DFT results

Compound, Space group, Case, Method, Remark, Isotropic ²⁹Si hyperfine coupling a [MHz], Axial ²⁹Si hyperfine coupling b (A∥ = a + 2b) [MHz]
zinc-blende Si₀.₅Ge₀.₅, -, "Co dopant on a Si site, an ordered alloy, charge -1, spin 1, about Cs symmetry, nucleus: Si with 4 Ge at 2.39 to 2.41 Å, 3.93 Å from the atom with the most spin, mean of 4 alike", DD-PBE0 on HSE06 geometries, the isotropic part lacks core polarization, -10.0, -1.32
4H-silicon carbide, -, "Mo interstitial defect, 4H polytype, charge +1, spin 1/2, about C3v symmetry, nucleus: Si with 4 C at 1.88 to 1.89 Å, 3.67 Å from the atom with the most spin, mean of 3 alike", DD-PBE0 on HSE06 geometries, the isotropic part lacks core polarization, -10.2, -1.20
diamond cubic Si, Fd-3m, "Sn on Si's site next to Te on Si's site, charge +1, spin 1/2, about C3v symmetry, nucleus: Si with 3 Si at 2.33 to 2.34 Å and 1 Te at 2.63 Å, with the most spin, mean of 3 alike", DD-PBE0 on HSE06 geometries, probably depends on the cell's size; the isotropic part lacks core polarization, -9.67, -9.78
alpha-quartz SiO2, P3221, "S on O's site next to a vacancy of O, charge -1, spin 1/2, about C1 symmetry, nucleus: Si with 3 O at 1.66 to 1.68 Å and 1 Si at 2.37 Å, 2.37 Å from the atom with the most spin", HSE06, "a lower, rearranged state exists; the isotropic part lacks core polarization", -500, -26.5
gallium arsenide, -, "complex formed by a Si dopant on an As site and an As monovacancy, charge +1, spin 1/2, about Cs symmetry, nucleus: Si with 4 Ga at 2.35 to 2.42 Å, part of the defect, 6.15 Å from the atom with the most spin", DD-PBE0 on HSE06 geometries, this charge is never the stable one; the isotropic part lacks core polarization, 1.08, -0.17
beta-silicon nitride, -, "complex formed by a Si-on-N antisite defect and a Si-on-N antisite defect, charge -1, spin 1/2, on the N site with 3 Si at a mean 1.73 Å and the N site with 3 Si at a mean 1.73 Å, about C1 symmetry, nucleus: Si with 3 N at 1.75 to 1.81 Å and 1 Si at 2.17 Å, with the most spin", DD-PBE0 on HSE06 geometries, this charge is never the stable one; the isotropic part lacks core polarization, -83.9, -18.6
sinoite (disilicon dinitride oxide), -, "Cr dopant on a Si site, charge 0, spin 1, about C1 symmetry, nucleus: Si with 1 O at 1.62 Å and 3 N at 1.72 Å, 3.06 Å from the atom with the most spin", DD-PBE0 on HSE06 geometries, the isotropic part lacks core polarization, -10.2, -1.11
zirconium silicate, I4₁/amd, "complex formed by a F dopant on an O site and a Zr monovacancy, charge 0, spin 1/2, about C1 symmetry, nucleus: Si with 4 O at 1.60 to 1.69 Å, 1.69 Å from the atom with the most spin", PBEsol on HSE06 geometries, this charge is never the stable one; the isotropic part lacks core polarization, 29.2, -0.67
monoclinic HfO2, P21/c, "Nb on Hf's site next to Si on Hf's site, charge -1, spin 1, about C1 symmetry, nucleus: Si with 5 O at 1.69 to 1.86 Å, part of the defect, 3.26 Å from the atom with the most spin", HSE06, the isotropic part lacks core polarization, -44.2, -1.11
HfSiO4, I41/amd, "Al on Si's site next to Ti on Hf's site, charge +2, spin 3/2, about C1 symmetry, nucleus: Si with 4 O at 1.60 to 1.66 Å, 3.52 Å from the atom with the most spin", HSE06, the isotropic part lacks core polarization, 12.3, -0.25